formula, symmetry, functional, result
Tb4RhIn, F-43m, DFT (r2SCAN), electronic DOS at the Fermi energy 0.56 per eV per atom
C₁₂H₈MoN₂O₄Zn, P2₁/m, hybrid DFT (HSE06), calculated minimum direct energy gap 3.55 eV; calculated Eg (with SOC) 3.48 eV
Y2NiGe6, Cmmm, DFT (r2SCAN), hyperbolic bandwidth 0.00 eV; mean imaginary dielectric constant ε₂ due to interband transitions at wavelengths of 800 to 2500 nm 31
InCuPtY, F4̄3m, DFT (r2SCAN), "abs. cross section per particle volume (small sphere in water, 400–700 nm) 28 μm²/μm³; abs. cross section per particle volume (small sphere in water, 700–1350 nm) 3.9 μm²/μm³"
holmium polonide, Fm3̄m, r²SCAN+rVV10, mean atoms-in-molecules (AIM) charge on Ho 1.48 e; mean atoms-in-molecules (AIM) charge on Po -1.48 e
Sn₂NiCa₂, Pmmn, DFT (r2SCAN), occupation n_3d per Ni atom 9.0; occupied Ni 3d band centre relative to EF -1.57 eV; occupation n_5s per Sn atom 1.6; occupied Sn 5s band centre relative to EF -7.30 eV; occupation n_5p per Sn atom 3.6; occupied Sn 5p band centre relative to EF -2.14 eV
Cu₈Ir, I4/mmm, DFT (r2SCAN), "L* value 84; a* (CIELAB colour) 0.00; color parameter b* 4; CIE 1976 a,b chroma 4"
PuSeBr, Pmmn, r²SCAN+rVV10, magnitude of the Pu spin magnetic moment with spin-orbit coupling 4.63 μB
InCu₂Ca, Pmma, DFT (r2SCAN), unscreened Drude plasma frequency ħω_p 5.41 eV; minimum unscreened ħω_p over polarizations 4.82 eV; lowest bulk plasmon energy 11.07 eV; −ε′/ε″ (633 nm) 0.73; solar-weighted absorptance of an optically thick sample 29 %; luminous transmittance of a 10 nm thick film 35 %
MgAg8Al2, C2/m, DFT (r2SCAN), magnitude of CQ(Al) 2.09 MHz; highest zero-field quadrupole resonance frequency of the Al nuclei 0.622 MHz
Pt₃RhLa₂As₄, P4̄m2, DFT (r2SCAN), mean Bader atomic volume of lanthanum 21.1 Å^3; mean Bader atomic volume of rhodium 18.8 Å^3; mean Bader atomic volume of platinum 21.4 Å^3; mean Bader atomic volume of arsenic 17.5 Å^3
C10H26Co3N4O20P4, P-1, r²SCAN+U+rVV10, E_above_hull 175 meV/atom; density ρ 2.36 g cm⁻³
Al₃Pd₂Ba₂, C2/m, DFT (r2SCAN), hyperbolic bandwidth 0.00 eV; mean imaginary dielectric constant ε₂ due to interband transitions at wavelengths of 800 to 2500 nm 28
Pd8Ag2Bi, C2/m, DFT (r2SCAN), Ag-site Vzz -0.61 ×10²¹ V/m²; asymmetry parameter of the electric field gradient at Ag 0.31; Bi-site Vzz 9.28 ×10²¹ V/m²; asymmetry parameter of the electric field gradient at Bi 0.50; magnitude of CQ(Bi) 94.7 MHz; highest zero-field quadrupole resonance frequency of the Bi nuclei 15.5 MHz
Np₂YO₆, P3̄m1, DFT (r2SCAN), formation energy per atom -3.63 eV atom⁻¹
ReY₂Ba₃O₉, P3̄m1, DFT (r2SCAN), total magnetic moment per atom 0.07 μB per atom
calcia, Cmcm, DFT (r2SCAN), VB1–VB2 splitting 0.09 eV
CmBr2Cl, Pm, r²SCAN+rVV10, centre of gravity of the occupied Cl 3p states with respect to the top of the valence band -2.24 eV
SnCdNa₂Se₄, I4̄, r²SCAN+rVV10, calculated bandgap 1.78 eV
N₂H₈TiP₄O₁₃, P1̄, r²SCAN+rVV10, E_above_hull 0.0 meV/atom; cohesive energy 4.85 eV atom⁻¹; density ρ 2.40 g cm⁻³
Sc₂NiBaS₄, Cmcm, r²SCAN shifted to the HSE06 gap, calculated E_onset − Eg 0.21 eV; photon energy at which the direct absorption coefficient reaches 10 μm⁻¹ 1.35 eV; optical absorption coefficient for vertical transitions at a wavelength of 589 nm 11 per μm; photovoltaic efficiency limit of a 0.5 μm film from direct optical transitions 19.1 %
InIrBaGe, P4/nmm, DFT (r2SCAN), calculated bandgap 0.00 eV
C₁₆H₁₂N₂O₄S, P1̄, r²SCAN+rVV10, occupation n_2p per C atom 2.7; centre of gravity of the occupied C 2p states with respect to the top of the valence band -5.03 eV; occupation n_1s per H atom 0.6; centre of gravity of the occupied H 1s states with respect to the top of the valence band -6.13 eV; occupation n_2p per O atom 4.6; centre of gravity of the occupied O 2p states with respect to the top of the valence band -3.74 eV
Al₅CuNiBa, Imm2, DFT (r2SCAN), imaginary part of the dielectric constant due to interband transitions at 3 eV 17; imaginary part of the dielectric constant due to interband transitions at 5 eV 5.8
LiPuSnCl6, P-31c, r²SCAN+rVV10, magnitude of the Pu spin magnetic moment with spin-orbit coupling 4.54 μB; spin contribution to the total magnetic moment with SOC 4.86 μB per formula unit
Ga₁₀Pb₃GeO₂₀, C2/m, DFT (r2SCAN), mean atoms-in-molecules (AIM) charge on Pb 1.45 e; mean atoms-in-molecules (AIM) charge on Ga 1.96 e; mean atoms-in-molecules (AIM) charge on Ge 2.53 e; mean atoms-in-molecules (AIM) charge on O -1.32 e
Mg₂Sc, I4₁/amd, DFT (r2SCAN), plasma frequency 2.34 eV; root-mean-square Fermi velocity 2.50 ×10⁵ m/s; ρ0λ product 25.1 ×10⁻¹⁶ Ω m²; smallest intraband plasma frequency 1.86 eV; largest principal plasma frequency 2.54 eV; ρλ product along the best axis 21.0 ×10⁻¹⁶ Ω m²
InAuGeSe₃, Cmcm, r²SCAN+SOC, valence-band spin splitting Δv 0.00 meV; coefficient α of the SOC-induced valence-band spin splitting 0.00 eV Å; magnitude of the conduction-band spin splitting 0.00 meV; linear spin-splitting coefficient of the conduction band 0.00 eV Å
IrTaSe₄, Cm, r²SCAN+SOC, valence-band spin splitting Δv 150 meV; coefficient α of the SOC-induced valence-band spin splitting 1.6 eV Å; magnitude of the conduction-band spin splitting 7 meV; linear spin-splitting coefficient of the conduction band 0.37 eV Å
NpBaTlS₄, I4mm, hybrid DFT (HSE06), calculated bandgap 1.48 eV
InNb(PO4)2(SO4), Cc, hybrid DFT (HSE06), calculated bandgap 4.29 eV
lisitsynite (KSi₂BO₆), -, r²SCAN+SOC, valence-band spin splitting Δv 2 meV; magnitude of the conduction-band spin splitting 0.00 meV